{"formula": "(101) face of alpha-cristobalite SiO2 with 2.4 O-bound trimethylsilyl groups and 2.4 OH groups per square nanometre", "case": "C atom (in a molecule with no bond to the surface; bonded to 2 H, O and C; one of 3 alike) of intact adsorbed (3-aminopropyl)triethoxysilane, surface coverage 0.61 nm⁻²", "xc": "HSE06 ΔSCF on r2SCAN+rVV10 geometries", "remark": "not checked against measurements; one of several forms of this termination", "core-level C 1s binding-energy shift (relative to C bonded to 2 H, O and C in gaseous APTES) [eV]": -0.32}
{"formula": "amorphous HfO2 surface with F at an areal density of 6.7 atoms/nm²", "case": "C atom (bonded to 3 H and Al; C-Al 1.99 Å) of intact adsorbed AlMe3, surface coverage 0.84 nm⁻²", "xc": "r2SCAN ΔSCF on r2SCAN+rVV10 geometries", "remark": "not checked against measurements; one small patch, and a learned potential made the glass; the surface is metastable, as it has a lower form", "core-level C 1s binding-energy shift (relative to C bonded to 3 H and Al in gaseous AlMe3) [eV]": -0.71, "initial-state part of the C 1s shift (relative to C bonded to 3 H and Al in gaseous AlMe3) [eV]": 0.59, "final-state (screening) part of the C 1s shift (relative to C bonded to 3 H and Al in gaseous AlMe3) [eV]": -1.30}
{"formula": "adsorbate-free β-Si3N4(10-10)", "case": "C atom (bonded to 3 H, and to Si of the surface) of intact adsorbed GaMe3, surface coverage 0.76 nm⁻²", "xc": "r2SCAN ΔSCF on r2SCAN+rVV10 geometries", "remark": "not checked against measurements; partly dissociated, with a bond stretched by over 18%; at best metastable, as a reacted form is lower; less sure, as electrons probably drifted into a level that the hole pulls down", "core-level C 1s binding-energy shift (relative to C bonded to 3 H and Ga in gaseous GaMe3) [eV]": 2.00, "final-state (screening) part of the C 1s shift (relative to C bonded to 3 H and Ga in gaseous GaMe3) [eV]": -1.37}
{"formula": "bare, unpassivated (0001) surface of the α polymorph of Al2O3", "case": "C atom (in C11H10Co2O5; bonded to H, C and 2 Co) of the adsorbed product of the step CCTBA → CO* + C11H10Co2O5* (CCTBA dissociates at its Co-C bond), surface coverage 0.73 nm⁻²", "xc": "r2SCAN ΔSCF on r2SCAN+rVV10 geometries", "remark": "not checked against measurements; the product may have lower forms", "core-level C 1s binding-energy shift (relative to C bonded to H, C and 2 Co in gaseous CCTBA) [eV]": -1.15, "initial-state part of the C 1s shift (relative to C bonded to H, C and 2 Co in gaseous CCTBA) [eV]": -0.37, "final-state (screening) part of the C 1s shift (relative to C bonded to H, C and 2 Co in gaseous CCTBA) [eV]": -0.78}